Computed values

Calculations on hydrogen interstitial defect in a-In-Sc-O, In/Sc = 5/1 with DD-PBE0 (remark: a learned potential made the glass; not checked against measurements; only 4 of 12 sites gave a value; in r2SCAN it would probably ionise first at most sites) yield a SD over sites of the lowest one-hop barrier from H on a metal to a hydroxyl, charge state -1 of 0.28 eV.
With r²SCAN, we obtain for an O atom (bonded to 2 In and 2 Zn; 3.21 Å from the defect) at interstitial H (charge +1; as a hydroxyl; nearest metals Ga at 2.5 Å, Zn at 2.6 Å, Ga at 2.7 Å, In at 2.7 Å and In at 2.8 Å) in amorphous multicomponent oxide with In, Ga and Zn cations in a mole ratio of 1:1:2 (remark: not checked against measurements; a learned potential made the glass; includes a lasting rearrangement of the glass; without the cell's charged background, about 0.2 eV higher per unit of positive charge; with the core hole its sign may differ) an initial-state chemical shift of the O 1s binding energy from its mean in the defect-free film of -0.15 eV and a ΔEB(O 1s, initial state) with respect to the same site in the defect-free cell of -0.20 eV.
With r²SCAN, we obtain for Ni_Si substitutional defect at the Σ5 (310)/[001] symmetric tilt GB in fluorite CoSi2 (1.12 solute atoms per nm²) (remark: not checked against measurements; a lower structure may exist) an energy of segregation from the same kind of site in bulk CoSi2 to the most stable site (negative if bound) of -1.57 eV.
With ωB97M-V/SMD//B3LYP-D4, we obtain for the aqueous reaction SiF3(SbH2) + H2O → SiF3(OH) + SbH3 (undissociated molecules at 1 mol/L in pure water, no explicit solvent) (remark: checked against only a few measurements) a ΔG_rxn at 25 °C of -83.3 kJ/mol and a ΔrE (electronic) of -66.1 kJ/mol.
Calculations on the recoil ejection of H from the surface of a-InGaZnO4 with OH (reconstructed) (kick along the outward normal to the H atom, which has 1 H-O bond to the surface and is outermost, 1.16 nm² cell at 0 K) with r²SCAN molecular dynamics (remark: not checked against measurements; a learned potential made the glass) yield an estimated outward kinetic energy of the ejected H atom after a recoil of 6.049 eV of 0.10 eV and an estimated outward kinetic energy of the ejected H atom after a recoil of 7.474 eV of 1.84 eV.
With PBEsol ΔSCF on r²SCAN geometries, we obtain for B on Be's site next to a vacancy of O in wurtzite BeO (P63mc) (charge +1, atom: B with 3 O at 1.53 Å, part of the defect) (remark: such values missed their lab check, which had only other elements) a ΔEB(B 1s) relative to B_Be (q = +1) of -1.70 eV.
Calculations on O/Zn(0001) (single adatom) with r²SCAN+rVV10 yield a shortest adatom–Zn bond length at the saddle point of the hop with the lowest activation energy of 1.84 Å, a hTS of the easiest hop (zero at the clean surface's outermost atom) of 1.18 Å, a Bader charge at the transition state for the most favourable hop of -1.19 e and an absolute value of the Hirshfeld-projected spin moment on the adatom, easiest-hop TS of 0.00 Bohr magnetons.
Calculations on the fcc Cu Σ19(331)[1-10] STGB containing a solute In atom (one solute atom per 1.11 nm²) with r²SCAN (remark: not checked against measurements) yield a ΔE_seg,FS from substitutional bulk Cu, minimum-energy site on either fracture surface, negative if bound of -1.31 eV.